* bilayer of GaSe-type GaInSe2 (Se-In-Ga-Se from the bottom) on SnSe2 with its upper layer shifted 5/12 of the cell's long diagonal from AbC CaaC stacking, sites lettered from the bottom, anions in capitals, strained to a common lattice, AbC AbbA is at 1/3: r²SCAN+rVV10 (remark: not checked against measurements) energy relative to AbC AbbA stacking 9.20 meV per unit cell, interlayer spacing between the facing atomic planes 3.225 Å, electrostatic potential step (vacuum above minus below) 315.3 mV
* NH2/NH-terminated β-Si3N4(0001) (6.0 NH2 nm⁻², 6.0 NH nm⁻²), reaction N-H* + Cu(hfac)2 → N-Cu(hfac)* + Hhfac (first ligand exchange), 1.50 nm² cell: r²SCAN+rVV10 zero-point correction to the activation barrier (from the adsorbed state) -0.06 eV, zero-point correction to the transition-state energy (relative to the separated reactants) -0.07 eV, zero-point correction to the adsorption energy before reaction -0.01 eV, zero-point correction to the reaction energy (from the separated reactants to the separated products) -0.02 eV
* Fe-doped 2H-MoS2 (P63/mmc) with 4.17% of Mo sites substituted (7.7×10²⁰ cm⁻³), bulk layered crystal, periodic array of neutral dopants, at the undoped r2SCAN+rVV10 lattice, site symmetry mm2, no spin-orbit coupling: TASK on r²SCAN+rVV10 geometries (remark: not checked against measurements; another form is close in energy, and other methods may prefer it) energy of the conduction valley at K relative to the valley between Γ and K (undoped host) -0.071 eV, change on doping in the energy of the conduction valley at K relative to the valley between Γ and K -0.037 eV
* amorphous 3:1:2 indium-gallium-zinc oxide, O atom (bonded to 1 In and 2 Ga; 3.04 Å from the defect) at two interstitial H from a split H2 (charge 0; as one H on metal and a hydroxyl; the metals nearest to either H are Zn at 1.6 Å, Zn at 1.9 Å, Ga at 2.3 Å, Zn at 2.5 Å and In at 2.7 Å): r2SCAN (remark: not checked against measurements; a learned potential made the glass; includes a lasting rearrangement of the glass; with the core hole its sign may differ) initial-state O 1s binding-energy shift (relative to its element's mean in the defect-free film) 0.28 eV, initial-state O 1s binding-energy shift (relative to the same atom without the defect) 0.17 eV
* the gas-phase abstraction Ni(dmap)2 + CH3 → Ni(CH3N(CH3)CHCH(CH3)O)(dmap) + CH4, dmap: 1-dimethylamino-2-propoxide: ωB97M-V//ωB97X-D3(BJ) (remark: this method missed its lab check on activation energies) activation enthalpy at 298 K (from separated reactants, doublet path) 45.6 kJ/mol
* amorphous In-Ga oxide (In:Ga = 3:1), In atom (bonded to 5 O; 3.64 Å from the defect) at an O vacancy holding two H (charge +2; as one H on metal and a hydroxyl; the missing O was bonded to 2 In and 2 Ga; nearest metals Ga at 1.8 Å, In at 2.4 Å, Ga at 2.4 Å, In at 2.4 Å and Ga at 3.4 Å): LAK on r²SCAN geometries (remark: such values missed their lab check, which had only other elements; a learned potential made the glass) quadrupole coupling C_Q of ¹¹⁵In 155 MHz
* C [Fd-3m], S on C's site, net spin 0 μB at charge 0 and 1 μB at charge -1: HSE06 (remark: such values missed their lab check) emission width at 0 K (hole capture at charge -1) 0.31 eV
* HfZrO4 [Pc], Y on Zr's site next to a vacancy of O, on the O site with 1 Hf + 2 Zr neighbours at a mean 2.11 Å, net spin 0 μB at charge +1 and 1 μB at charge 0: DD-r²SCAN (remark: such values missed their lab check) emission width at 0 K (electron capture at charge +1) 0.52 eV
* amorphous oxide of In and Zn in the atomic ratio 1:2, Zn atom (bonded to 4 O; 3.52 Å from the defect) at an O vacancy holding one H (charge +1; as H on metal; the missing O was bonded to 4 Zn; nearest metals Zn at 1.8 Å, Zn at 1.8 Å, Zn at 2.0 Å, Zn at 2.4 Å and Zn at 3.1 Å): LAK on r²SCAN geometries (remark: such values missed their lab check; a learned potential made the glass) quadrupole coupling C_Q of ⁶⁷Zn 32.9 MHz
* the reaction Sc(N(CH3)2)3* → Sc(CH3NCH2)(N(CH3)2)2* + H* on Al/Sc-terminated Al3Sc(111) precovered with 10.3 Sc per nm², 2.03 nm² cell: optB88-vdW//rev-vdW-DF2 (remark: the same calculation in rev-vdW-DF2 missed its lab check on clean surfaces' barriers; the program warned about an electronic state) activation barrier from the adsorbed reactant 0.47 eV, energy of the transition state relative to the gas-phase reactant -4.24 eV, energy of the transition state less that on the clean surface, both relative to the gas -2.12 eV
* SiO2(101) (α-cristobalite, single SiOH: 4.9 nm⁻²), O atom (in C2CoNO3; bonded to N; accepting an H bond from O) of the adsorbed product of the step Co(CO)3(NO) → Co(CO)2(NO)* + CO, coverage 0.61 per nm²: r²SCAN+rVV10 (remark: the product may have lower forms) bond length O-N 1.18 Å, hydrogen-bond length from H to its acceptor (accepted from O) 1.97 Å, height above the adsorbate-free surface's top heavy atom 1.8 Å
* wurtzite GaN with 12.5% Sr and 12.5% Sn on the cation sublattice, stress-free, one quasi-random Ga36Sr6Sn6N48 cell, uniform polarization reversal through the layered hexagonal structure: LDA (remark: the same calculation in r2SCAN+rVV10 missed its lab check; real films switch at far lower fields) intrinsic coercive field from the path's steepest slope (forward) 35.5 MV/cm, intrinsic coercive field from the path's steepest slope (backward) 33.1 MV/cm
* AbC AbC-stacked ZrSSe/SnS2 heterobilayer with ZrSSe on top, ordered S-Zr-Se from the bottom, sites lettered from the bottom, anions in capitals, strained to a common lattice: LDA (remark: not checked against measurements) interlayer spacing between the facing atomic planes 2.758 Å, electrostatic potential step (vacuum above minus below) 24.3 mV, interlayer shear mode of rigid layers 20.6 cm-1, interlayer breathing mode of rigid layers 38.0 cm-1
* ZnO (P63mc) with Mo on 6.25% of the Zn sites (2.6×10²¹ cm⁻³), periodic array of neutral dopants, at the undoped r2SCAN lattice, site symmetry m, no spin-orbit coupling: LAK on r²SCAN geometries (remark: the same calculation in HSE06 missed its lab check; another form is close in energy, and other methods may prefer it) computed change in the band gap on doping (between the host-like band edges) -0.016 eV
* monoclinic HfO2(001) bearing 7.6 bridging OH per nm² (hydroxylated), reaction O-AlEt2* + H2O → O-AlEt(OH)* + C2H6 (co-reactant's ligand exchange; following O-H* + AlEt3 → O-AlEt2* + C2H6; the grafted Al is bonded to two O of the surface), 1.06 nm² cell: r²SCAN+rVV10 length of the new Al-O bond in the product 1.80 Å
* an O vacancy with added H near the interface of SiO2 on relaxed Si0.25Ge0.75(001), 0.0 Å into the amorphous SiO2 from interface 1: HSE06 (remark: one site in one model) net spin moment (charge state 0) 1 μB, length of the H atom's shortest bond, to Si (charge state 0) 1.497 Å, intrinsic atomic orbital (IAO) charge of the H atom (charge state 0) -0.11 e, largest Hirshfeld spin of one atom, on Ge (charge state 0) 0.42 μB